DFT results

Al2TeSSe (No. 9) by LDA => hole mass (harmonic mean over directions) 0.522 m_e
eta-Ti3N2, point defect O_N, site fraction 1/14 by r2SCAN => density of states within about 0.4 eV of the Fermi level 0.462 states/eV per atom
S (C2/c) by SevenNet-0+D3(BJ) (machine-learned potential) => bulk modulus 11 GPa; vs measured: S (Fddd): bulk modulus 7.8 GPa (298 K)
MgHg2SeTe2 (No. 8), (010) face, 4.5 Å thick by HISS+SOC => theoretical band gap 2.68 eV
intermetallic MgRhPdGa (No. 216), neutral point defect V_Rh, 32-atom supercell by mBEEF => density of states within about 0.4 eV of the Fermi level 0.360 states/eV per atom
barium gallium silicide BaGa2Si2 (No. 63), neutral point defect V_Ga, 30 atoms per supercell, pure elements as reference by SevenNet-l3i5 (machine-learned potential) => formation energy 1.22 eV
B2 VRu (No. 221), point defect Ag_V, site fraction 1/16 by PBEsol => density of states within about 0.4 eV of the Fermi level 1.286 states/eV per atom
ZnSiAsP (No. 24) by mBEEF => energy of mixing from ZnSiP2 and ZnSiAs2 in the I-42d structure 8.397 meV/atom
intermetallic CoCuAl2 (No. 225), (110) face, 4.1 Å thick by PBEsol => density of states within about 0.2 eV of the Fermi level 0.869 states/eV per atom
Ag3TeS3 (P21/m) by HSE06 => density of states within about 0.4 eV of the Fermi level 0.164 states/eV per atom
intermetallic Y5RhPd4 (No. 123), (110) face, 9.8 Å thick by HSE06 => density of states within about 0.2 eV of the Fermi level 0.497 states/eV per atom
gold cadmium indium antimonide Au8CdInSb6 (No. 71) by SOGGA => density of states within about 0.4 eV of the Fermi level 0.452 states/eV per atom
barium magnesium gold germanide Ba2MgAu3Ge4 (No. 115), point defect Si_Ge (site 1 of 3), site fraction 1/16 by r2SCAN => density of states within about 0.4 eV of the Fermi level 0.354 states/eV per atom
MoPd12 (Im-3), (001) surface, 11.0 Å film by r2SCAN => theoretical band gap 0.00 eV
intermetallic W2Pt3Pd (No. 25), (110) face, 6.8 Å thick by vdW-DF2 (remark: doubtful: it includes the strain energy of another functional's geometry) => surface energy 1.43 J/m²
intermetallic Ti4Rh5Al (No. 123) by PBEsol => density of states within about 0.2 eV of the Fermi level 0.933 states/eV per atom, shear modulus (Hill average) 68.80 GPa, Young's modulus (Hill average) 186.1 GPa, elastic constant C11 326.6 GPa, elastic constant C12 125.9 GPa, elastic constant C13 176.4 GPa
intermetallic Ru5Pt7 (No. 8), neutral point defect C_i, in the platinum-rich limit, using a cell of 36 atoms by r2SCAN => formation energy 1.66 eV
intermetallic CoPt, (10-10) thin film, thickness ≈ 9 Å, Pd substituted for the outermost Pt by r2SCAN => magnetic moment 1.19 μB per atom
barium yttrium silver selenide BaYAgSe3 (No. 63), (110) face, 12.1 Å thick by vdW-DF3-opt2 => electron affinity 3.42 eV
intermetallic Ta3Cr (No. 123), neutral point defect B_i, 32-atom supercell by BLYP => density of states within about 0.4 eV of the Fermi level 1.058 states/eV per atom
vanadium tungsten silicide VW4Si3 (No. 140), (101) face, 8.6 Å thick by HSE06 => work function 4.49 eV
strontium nickel copper arsenide Sr2NiCuAs2 (No. 187), neutral point defect Cu_As (next to 3 Cu), 24 atoms per supercell, pure elements as reference by rev-vdW-DF2 (remark: doubtful: it includes the strain energy of another functional's geometry) => formation energy 2.63 eV
strontium copper gallium germanide Sr2Cu3Ga4Ge (No. 115), point defect In_Ge, site fraction 1/4 by PBEsol => substitution energy 0.16 eV
ordered HfTa2.5Nb0.5C4 (No. 160), point defect Zr_Hf (site 2 of 2), 16.7% Zr doping by MS-B86bl => density of states within about 0.4 eV of the Fermi level 0.283 states/eV per atom